Calculated properties

r2SCAN predicts that Y3RhO6 in R-3 has a ⟨q_Bader⟩(Y) of 2.22 e, a ⟨q_Bader⟩(Rh) of 1.32 e and a ⟨q_Bader⟩(O) of -1.33 e.
r2SCAN predicts that orthorhombic AuGe2 in Pnnm, #58 has a 400–700 nm absorption cross section per volume of a sphere in water in the small-particle limit of 8.6 μm²/μm³ and a 700–1350 nm absorption cross section per volume of a sphere in water in the small-particle limit of 4.6 μm²/μm³.
r2SCAN predicts that triclinic In2F3 in P-1, #2 has a m*_DOS (electrons) of 0.36 mₑ, a N_c at 300 K of 5.4e+18 per cm³, an energy separation to the next conduction band of 3.31 eV, an effective mass of a hole (m*_h) of 0.76 mₑ, a hole DOS effective mass of 2.0 mₑ and an effective density of states in the valence band at 300 K of 7.2e+19 per cm³.
r2SCAN gives SrRhCu3 in Cmcm a 4d orbital population per Rh atom (occupied states) of 8.6, an occupied Rh 4d band centre relative to E_F of -2.48 eV, a 3d orbital population per Cu atom (occupied states) of 9.8 and an occupied Cu 3d band centre relative to E_F of -2.85 eV.